With ωB97M-V//ωB97X-D3(BJ), we obtain for gaseous Sc(OMe)3 (name: trimethoxoscandium) a Sc-centred 4s character of the orbital holding the additional electron in the structurally relaxed anion of 40 %, a Sc-centred 3d character of the orbital holding the additional electron in the structurally relaxed anion of 30 %, an added-electron orbital character not attributable to occupied free-atom shells (geometry-optimized anion) of 28 % and a r.m.s. radius of the attached electron's orbital in the geometry-optimised anion of 2.6 angstrom.
With ωB97M-V//ωB97X-D3(BJ), we obtain for gaseous ScI2 (name: scandium diiodide) (remark: spin-contaminated) a Sc-centred 4s character of the orbital holding the additional electron in the structurally relaxed anion of 46 %, a Sc-centred 3d character of the orbital holding the additional electron in the structurally relaxed anion of 43 %, an added-electron orbital character not attributable to occupied free-atom shells (geometry-optimized anion) of 11 % and a r.m.s. radius of the attached electron's orbital in the geometry-optimised anion of 1.9 angstrom.